DFT (PBEsol) run on NbCoP (Pnma) finished: net spin moment = 0.00 μ_B/atom
DFT (PBE) run on Y5Ru2 (C2/c) finished: net spin moment = 0.00 μ_B/atom
DFT (r2SCAN) run on LuSiB3O8 (Pna21) finished: net spin moment = 0.00 μ_B/atom
r²SCAN+rVV10 run on Ga2AsS2 (P-3m1) finished: net spin moment = 0.00 μ_B/atom
r²SCAN+D4 run on GaAlI2Br2 (Fmm2) finished: net spin moment = 0.00 μ_B/atom
hybrid DFT (HSE06) run on Sr2La2P3H (R-3m) finished: net spin moment = 0.00 μ_B/atom
DFT (r2SCAN) run on Na2CuH4 (I4/mmm) finished: net spin moment = 0.00 μ_B/atom
DFT (r2SCAN) run on Li2ZnGa3 (R-3m) finished: net spin moment = 0.00 μ_B/atom
r²SCAN+rVV10 run on NaSrGaH6 (P-31c) finished: net spin moment = 0.00 μ_B/atom
DFT (r2SCAN) run on ThCo2B2N (I4/mmm) finished: net spin moment = 0.00 μ_B/atom
r²SCAN+rVV10 run on LiY3SiSe6S (P63) finished: net spin moment = 0.00 μ_B/atom
r²SCAN+rVV10 run on CsSeS (C2/c) finished: net spin moment = 0.00 μ_B/atom
DFT (r2SCAN) run on Li2PdBi (F-43m) finished: net spin moment = 0.00 μ_B/atom
DFT (r2SCAN) run on AcSbO4 (I41/a) finished: net spin moment = 0.00 μ_B/atom
r²SCAN+rVV10 run on Ba2TaO3N (I4mm) finished: net spin moment = 0.00 μ_B/atom
DFT (r2SCAN) run on Ba2MgGe2 (P4/mbm) finished: net spin moment = 0.08 μ_B/atom